{"compound": "NiTa3S6", "space_group": "P6_322", "method": "DFT (r2SCAN)", "closest Ni–S contact distance [Å]": 2.41, "closest Ta–S contact distance [Å]": 2.46}
{"compound": "Hg2OI", "space_group": "C2/c", "method": "r2SCAN and r2SCAN+rVV10", "max. polar LO freq. [cm⁻¹]": 531}